When Cd3HgS4 (R3m) is calculated with r2SCAN, the median optical transition energy is 5.603 eV.